First-principles data

At the r²SCAN level, Hf2Ru3Ir3 [Pmmm] shows an interband ε2 (0.5 eV) of 94, an interband ε2 (0.75 eV) of 68, an interband ε2 (1 eV) of 47, an interband ε2 (1.25 eV) of 38, an interband ε2 (1.5 eV) of 26 and an interband ε2 (2 eV) of 22.
At the r²SCAN level, ZnPdRhZr [F4̄3m, #216] shows an interband ε2 (3 eV) of 17 and an interband ε2 (5 eV) of 13.
At the r²SCAN level, Fe2NiP [I-4] shows a volume of 11.3 Å³/atom.
According to r²SCAN, GaP3O9 [Cc] has a distance to the next valence band of 0.04 eV.
According to r²SCAN, SnHfCaBaO₆ [F4̄3m, #216] has a theoretical least direct gap of 4.69 eV and a theoretical band gap with spin-orbit coupling of 4.69 eV.
At the r²SCAN level, Hf2Ti4Al3C3 [C2/c] shows a mean Bader charge (Hf) of 1.66 e, a mean Bader charge (Ti) of 1.42 e, a mean Bader charge (Al) of -0.88 e and a mean Bader charge (C) of -2.12 e.
According to r²SCAN, InPdHo [P6̄2m, #189] has a bulk modulus of 98 GPa.
At the r²SCAN level, Ni₂MgLa₂ [P4/mbm, #127] shows a plasma frequency of 3.27 eV, a rms Fermi velocity of 3.68 ×10⁵ m/s, a resistivity times mean free path of 17.7 ×10⁻¹⁶ Ω m², a lowest plasma frequency of 3.08 eV, a highest plasma frequency of 3.63 eV and a resistivity times mean free path along best axis of 13.9 ×10⁻¹⁶ Ω m².
At the r²SCAN level, VBiCaO₅ [P1̄, #2] shows a theoretical band gap of 3.14 eV.
At the r²SCAN level, BaAg9In4 [I4/mcm] shows a mean Bader basin volume (Ba) of 29.2 Å³, a mean Bader basin volume (Ag) of 20.5 Å³ and a mean Bader basin volume (In) of 21.6 Å³.
At the r²SCAN+rVV10 level, Zr₆PtBr₁₅ [Im3̄m, #229] shows an energy of formation of -1.54 eV/atom.
According to r²SCAN, Rh₄NiMo₃ [I4/mmm, #139] has an elastic constant (C11) of 388 GPa, an elastic constant (C12) of 232 GPa, an elastic constant (C13) of 219 GPa, an elastic constant (C33) of 414 GPa, an elastic constant (C44) of 161 GPa and an elastic constant (C66) of 203 GPa.